DFT results

Q: What does PBEsol+SOC give for Au2InGa2 in #194?
A: The resistivity rise at 300 K is 0.35 % per K, the resistivity at 77 K is 2.8 μΩ cm, the resistivity of 8nm wire along best of three axes at 300 K is 22 μΩ cm, the current weighted mean free path at 300 K is 9.7 nm, the Drude lifetime at 300 K is 9.5 fs and the electronic thermal conductivity by Wiedemann Franz at 300 K is 53 W/(m K).

Q: What does r²SCAN+SOC give for CuGa5S8 in P-42m?
A: The undoped conductivity over relaxation time (a, 900 K) is 0.0026 ×10¹⁸ per Ω m s and the undoped conductivity over relaxation time (c, 900 K) is 0.0019 ×10¹⁸ per Ω m s.

Task: estimate the r²SCAN+rVV10 result for Ba3As2P in #189 (at 300 K).
Answer: cubic forces at classical thermal displacements percent of harmonic 23, four phonon percent of heat carrying phonons scattering 5 and tunnelling percent of conductivity 5

Task: estimate the r²SCAN+SOC result for hole carriers in SrAg2F8 in #97.
Answer: Seebeck coefficient at 300 K (doping 1e+18 per cm³) 687 μV/K, Seebeck coefficient at 300 K (doping 1e+19 per cm³) 489 μV/K, Seebeck coefficient at 300 K (doping 1e+20 per cm³) 297 μV/K and Seebeck coefficient at 300 K (doping 1e+21 per cm³) 147 μV/K